Simulation summary

With r2SCAN, we obtain for the nearest metal to an H on metal at interstitial H (charge -1) in amorphous In-Ga-Zn-O (In:Ga:Zn = 2:1:1) (remark: such values missed their lab check; a learned potential made the glass; some sites include a lasting rearrangement of the glass; most sites probably have a lower form) a highest gallium-71 quadrupolar coupling magnitude C_Q across 8 sites where the atom is gallium of 28.9 MHz and a standard deviation (1σ) of the magnitude of the ⁷¹Ga quadrupolar coupling constant C_Q over 8 sites where that atom is Ga of 9.5 MHz.